First-principles data

compound & symmetry & measured & functional & cohesive energy by diffusion Monte Carlo [eV per atom] \\
\hline
rock salt CaO & Fm-3m & cohesive energy 1062.5 kJ/mol, or 5.506 eV per atom (298.15 K, enthalpy of atomisation at 298 K) & diffusion Monte Carlo on cohesion (with LDA's fixed nodes) & 5.53 \\
Ca3AlN3 (calcium aluminum nitride) & P21/c & - & diffusion Monte Carlo on cohesion (with LDA's fixed nodes) & 4.544 \\
(SeOF3)(PF6) & Pnma & - & diffusion Monte Carlo on cohesion (with LDA's fixed nodes) & 3.28 \\
X2-Sc2SiO5 & C2/c & - & diffusion Monte Carlo on cohesion (with LDA's fixed nodes) & 6.87 \\
ordered Ba0.5Ca0.5CO3 & P21/m & - & diffusion Monte Carlo on cohesion (with LDA's fixed nodes) & 6.00 \\
Li2BaTe2 (lithium barium telluride) & P-3m1 & - & diffusion Monte Carlo on cohesion (with LDA's fixed nodes) & 3.58 \\
Mg4TeSe3 & R-3m & - & diffusion Monte Carlo on cohesion (with LDA's fixed nodes) & 3.42 \\
SrAlSiN3 & Cc & - & diffusion Monte Carlo on cohesion (with LDA's fixed nodes) & 5.52 \\
Al(SeH)Se & Pm & - & diffusion Monte Carlo on cohesion (with LDA's fixed nodes) & 3.40 \\
Ca2MgO3 (calcium magnesium oxide) & P-3m1 & - & diffusion Monte Carlo on cohesion (with LDA's fixed nodes) & 5.28 \\
rock salt CaTe & Fm-3m & cohesive energy 662 kJ/mol (heats of formation) & diffusion Monte Carlo on cohesion (with LDA's fixed nodes) & 4.07 \\
Li2SrSiO4 & P3121 & - & diffusion Monte Carlo on cohesion (with LDA's fixed nodes) & 5.54 \\
Li2SiSe3 & Cmc21 & - & diffusion Monte Carlo on cohesion (with LDA's fixed nodes) & 3.65 \\
Mg2NCl & R-3m & - & diffusion Monte Carlo on cohesion (with LDA's fixed nodes) & 3.67 \\
KNa2YI6 & R3 & - & diffusion Monte Carlo on cohesion (with LDA's fixed nodes) & 3.17 \\
Ca2H3I & P-3m1 & - & diffusion Monte Carlo on cohesion (with LDA's fixed nodes) & 2.97 \\
cubic AlN & F-43m & AlN (P63mc): cohesive energy 1113 kJ/mol, or 5.768 eV per atom (heats of formation) & diffusion Monte Carlo on cohesion (with LDA's fixed nodes) & 5.78 \\
ClF5 & Cmc21 & - & diffusion Monte Carlo on cohesion (with LDA's fixed nodes) & 1.33 \\
Ca(OH)Cl & P63mc & - & diffusion Monte Carlo on cohesion (with LDA's fixed nodes) & 4.45 \\
SbO(PO4) & C2/c & - & diffusion Monte Carlo on cohesion (with LDA's fixed nodes) & 4.89 \\
Al2SiTe & I-42d & - & diffusion Monte Carlo on cohesion (with LDA's fixed nodes) & 3.75 \\
Mg5Si2O8F2 & P21/c & - & diffusion Monte Carlo on cohesion (with LDA's fixed nodes) & 5.69 \\
rock salt MgO & - & cohesive energy 1000 kJ/mol, or 5.182 eV per atom (not a direct heat of vaporisation) & diffusion Monte Carlo on cohesion (with LDA's fixed nodes) & 5.10 \\
β-Sr2SiO4 & P21/c & - & diffusion Monte Carlo on cohesion (with LDA's fixed nodes) & 6.05 \\
MgSeO3 & Pnma & - & diffusion Monte Carlo on cohesion (with LDA's fixed nodes) & 4.21 \\
ordered BeTe0.5Se0.5 & P-4m2 & - & diffusion Monte Carlo on cohesion (with LDA's fixed nodes) & 3.64 \\
Sc2Se3 & Fddd & cohesive energy 4.91 eV per atom (heats of formation) & diffusion Monte Carlo on cohesion (with LDA's fixed nodes) & 4.99 \\
wadeite (K2ZrSi3O9) & - & - & diffusion Monte Carlo on cohesion (with LDA's fixed nodes) & 6.24 \\
monoclinic K2TeCl6 & - & - & diffusion Monte Carlo on cohesion (with LDA's fixed nodes) & 2.76 \\
rock salt CaS & Fm-3m & cohesive energy 925 kJ/mol (heats of formation) & diffusion Monte Carlo on cohesion (with LDA's fixed nodes) & 4.86 \\
Ba2TeCl2 & P-3m1 & - & diffusion Monte Carlo on cohesion (with LDA's fixed nodes) & 4.47 \\
NaSi2N3 & Cmc21 & - & diffusion Monte Carlo on cohesion (with LDA's fixed nodes) & 5.395 \\